{"formula": "Ba2TiTaO6", "sg": "P4/mmm", "xc": "r²SCAN", "volume [A^3/atom]": 13.3}
{"formula": "Rh2Sn6Ge", "sg": "P-3m1", "xc": "r²SCAN", "volume [A^3/atom]": 24.2}
{"formula": "Zn5CN2", "sg": "I-4m2", "xc": "r2SCAN+rVV10", "volume [A^3/atom]": 13.7}
{"formula": "SrScO2", "sg": "R-3m", "xc": "r²SCAN", "volume [A^3/atom]": 13.4}